First-principles data

OH-terminated α-Al₂O₃(0001) with 15.3 bridging OH nm⁻², band of the O-H stretch of weakly hydrogen-bonded OH bonded to two Al (one mode per cell) at the reacting site after the step O-H* + SiPh(OMe)3 → O-SiPh(OMe)2* + MeOH, computational cell 1.4 nm² in area / rev-vdW-DF2 (remark: the product may have lower forms) / mean length of the stretching bonds: 0.971 Å
wurtzite aluminum nitride, Na at the Al position, charge -1, spin 1/2, about Cs symmetry, nucleus: Al with 4 N at 1.88 to 1.90 Å, 4.57 Å from the atom with the most spin, mean of 2 alike / PBEsol on HSE06 geometries (remark: the isotropic part lacks core polarization) / isotropic ²⁷Al hyperfine coupling a: -1.32 MHz / axial ²⁷Al hyperfine coupling b (A∥ = a + 2b): 1.49 MHz
4H-silicon carbide, complex formed by Cl at the C position and As at the Si position, on the C h site and the Si h site, net spin polarization 1 μB in the +1 charge state and 0 μB in the 0 charge state / DD-r2SCAN (remark: depends on the cell's size; from an extrapolated curve; such barriers missed their lab check, and real ones can be far lower) / classical capture barrier from the configuration-coordinate curves (hole capture at charge 0): 2.20 eV
Ge vacancy near the GeO₂/Ge(001) interface, site with 4 bonded Ge neighbours, 2.1 Å into Ge from interface 1 / HSE06 (remark: one site in one model; one charge is only metastable; the defect moves or rebonds away from this site; includes a wider rearrangement of the stack; not converged with the cell's size; this method missed its lab check; includes rebonding) / vertical level above valence band of Ge (charge -3 to -2): 0.80 eV / relaxation energy after the vertical transition (charge -3 to -2): 0.80 eV / mass-weighted displacement ΔQ between the charge states (-2/-3): 37.0 amu^½ Å
Sc-doped monoclinic Hf₀.₂₅Zr₀.₇₅O₂ (P21/c) with Sc on 12.5% of cation sites and charge-compensating vacancies on 3.12% of O sites, fully relaxed Zr₂₁Hf₇Sc₄O₆₂ supercell, one special quasi-random structure / r2SCAN+rVV10 (remark: not checked against measurements) / shortest edge of the pseudocubic cell: 5.140 Å / middle edge of the pseudocubic cell: 5.191 Å / longest edge of the pseudocubic cell: 5.287 Å
magnesium oxide in Fm3̄m, Nb at the Mg position, net spin moment: 2 μB for charge +1, 3 μB for charge 0 / DD-r2SCAN / mass-weighted displacement ΔQ between the charge states (+1/0): 1.09 amu^½ Å / largest displacement of an atom between the charge states (+1/0): 0.10 Å
Ru2Al3 in I4/mmm, P migration by the interstitial mechanism / r2SCAN+rVV10 on rescaled r2SCAN geometries (remark: not checked against measurements) / migration barrier for diffusion within the (001) plane (without zero-point energy): 1.24 eV / migration barrier for diffusion within the (001) plane (with zero-point energy from r2SCAN): 1.22 eV
ordered Hf₀.₅Zr₀.₅O₂ in Pc, complex formed by N at the O position and Ga at the Hf position, polar orthorhombic phase, alternating Hf/Zr (001) layers, charge state +3, S = 1/2, O site coordinated by 1 Hf and 2 Zr (average distance 2.11 Å), approximately C1 symmetry / DD-PBE0 on HSE06 geometries / net spin on all the Ga atoms: 0.02 electrons / net spin on all the Hf atoms: 0.01 electrons / net spin on all the N atoms: 0.53 electrons / net spin on all the O atoms: 0.42 electrons / net spin on all the Zr atoms: 0.02 electrons